Calculated properties

At the SevenNet-0 (machine-learned potential) level, the point defect V_Al⁰ (next to 6 Al and 6 Ti) in r-TiAl₂ (24-site supercell, μ_Ti at the Ti-rich limit) shows a ΔE_f of 1.2 eV. According to r²SCAN+rVV10, the point defect V_As⁰ (site 1 of 2) in CdAs₂ (Pna2₁, orthorhombic) (24-site supercell, μ_Cd at the Cd-rich limit) has a ΔE_f of 1.7 eV. At the HSE06 level, the point defect V_Sr⁰ (5-fold site) in Sr₃Ca₂Al₅Sn (P-6m2, hexagonal) (33-atom cell, chemical potentials of the pure elements) (remark: doubtful: it includes the strain energy of another functional's geometry) shows a ΔE_f of 2.3 eV. At the PBEsol level, the point defect S_Te⁰ (site 1 of 6) in Mg₂Zn₅STe₆ (R3m, rhombohedral) (42-atom cell, chemical potentials of the pure elements) shows a ΔE_f of -1.2 eV. According to mBEEF, the point defect Sᵢ⁰ in La₄Cu₄O₄SSe₃ (P4mm, tetragonal) (32-atom cell, chemical potentials of the pure elements) (remark: doubtful: it includes the strain energy of another functional's geometry) has a ΔE_f of 1.6 eV. According to r²SCAN+SOC, the point defect V_Al⁰ (next to 13 Cu and 1 Ru) in RuCu₈Al₃ (P3m1, trigonal) (48-atom cell, chemical potentials of the pure elements) (remark: doubtful: it includes the strain energy of another functional's geometry) has a ΔE_f of 2.1 eV. At the PET-MAD-S 1.6 (machine-learned potential) level, the point defect V_Ba⁰ in BaPd₂SnSb (P4/nmm, tetragonal) (30-atom cell, chemical potentials of the pure elements) shows a ΔE_f of 3.9 eV. At the WC level, the point defect V_Zr⁰ in Zr₂Zn₃ (P4/mbm, tetragonal) (30-site supercell, μ_Zr at the Zr-rich limit) (remark: doubtful: it includes the strain energy of another functional's geometry) shows a ΔE_f of 3.9 eV. According to r2SCAN, the point defect V_W⁰ in MnWO₄ (P-1, triclinic) (36-atom cell, chemical potentials of the pure elements) (remark: doubtful) has a ΔE_f of 6.5 eV. At the PBEsol level, the point defect V_Ca⁰ in Ca₂Pt₃AlGe₄ (P-4m2, tetragonal) (30-atom cell, chemical potentials of the pure elements) (remark: doubtful) shows a ΔE_f of 3.7 eV. At the LDA level, the point defect Sb_P⁰ in ordered AlP₀.₂₅Sb₀.₇₅ (R3m, rhombohedral) (32-atom cell, chemical potentials of the pure elements) (remark: doubtful: it includes the strain energy of another functional's geometry) shows a ΔE_f of 0.3 eV. According to rev-vdW-DF2, the point defect La_Mg⁰ (site 2 of 2) in Mg₂La (P6₃/mmc, hexagonal) (36-site supercell, μ_La at the La-rich limit) (remark: doubtful: it includes the strain energy of another functional's geometry) has a ΔE_f of 0.2 eV. At the HSE06 level, a neutral C interstitial in MnAgZn (P4/nmm) (24-atom cell, from the pure elements) (remark: doubtful: it includes the strain energy of another functional's geometry) shows a ΔE_f of -11.0 eV. At the SevenNet-0 (machine-learned potential) level, the point defect V_Ni⁰ in CoPtNi₂ (P4/mmm, tetragonal) (32-atom cell, chemical potentials of the pure elements) shows a ΔE_f of 1.0 eV. At the PBEsol level, a neutral Ga vacancy (site 6 of 6) in Ga6AlAs4Sb3 (Cm) (42-atom cell, from the pure elements) shows a ΔE_f of 2.4 eV. At the PBEsol level, the point defect V_C⁰ in W₂Cr₂CN₃ (P-6m2, hexagonal) (32-atom cell, chemical potentials of the pure elements) shows a ΔE_f of 0.8 eV.